First-principles data

We ran DFT-PBE on Mg2SO (space group P4/mmm) (+1% biaxial strain in the (001) plane) and found that its strain energy is 1.613 meV atom⁻¹ and its mean in-plane stress (negative in compression) is 1.879 GPa.
When ScInO3 (space group R32, rhombohedral) is calculated with DFT-PBEsol (remark: doubtful), the direction-averaged hole mass mh (harmonic mean) is 1.391 m₀.